Calculated properties

- In2PAs (space group P3m1, trigonal): LDA G_VRH 30.59 GPa, VRH-averaged elastic modulus E 79.43 GPa, second-order elastic constant C11 110.6 GPa, second-order elastic constant C12 49.25 GPa, second-order elastic constant C13 35.96 GPa, second-order elastic constant C33 127.8 GPa